Computed values

MgHf3N4 (P63/mmc) was studied in r2SCAN meta-GGA, where its bulk modulus equals 231 GPa.

tetragonal perovskite TiSnO3 was studied in r2SCAN meta-GGA, where its EST (electron) equals 0.12 eV and its energy of the self-trapped electron level below the conduction band edge equals 0.75 eV.

Within HSE06 hybrid DFT, Sr6Si2O9Te (Fm-3m) is found to have a computed minimum direct band gap of 5.24 eV, a computed band gap with SOC of 5.08 eV, a calculated density of 4.28 g/cm3 and an energy relative to competing phases of 105 meV per atom.

a BaSrAsF(1 0 2) slab (P21/c) was studied in HSE06, as a correction to r²SCAN+rVV10 (remark: about 0.5 eV less on a face of like energy), where its ionization energy I from DFT-HSE06 equals 3.26 eV and its electron affinity χ of the lowest-energy surface calculated with HSE06 equals 0.89 eV.

Within r²SCAN+rVV10, RbY3In2Se6 (P-1) is found to have a bulk modulus of 26 GPa.

bismuth arsenide (R3m) was studied in r²SCAN+rVV10, where its net spin moment equals 0.00 μB per atom.

Within r²SCAN+rVV10, Mg5Sc10Zr2Te21Se3 (P3m1) (non-spin-polarized) is found to have a cell volume per atom of 30.9 Å3/atom.

Within r2SCAN meta-GGA, AcSn3 (I4/mmm) is found to have a cell volume per atom of 30.2 Å3/atom.

ZnInGaP4H4 (P-421m) was studied in HSE06 hybrid DFT, where its computed bandgap energy equals 2.59 eV.

Within r2SCAN meta-GGA, Cu3TiNb3O11 (R-3c) is found to have an E_form of -2.33 eV per atom.

Within DD-RSH-CAM, Na2Dy2Cu4Sc2S9 (C2/m) (remark: 4f levels left out) is found to have a computed bandgap energy of 1.80 eV.

Within DD-r²SCANH with spin-orbit coupling, Hf4Zr16O37S (P1) is found to have a DD-r2SCANH minimum direct gap minus fundamental gap of 0.00 eV.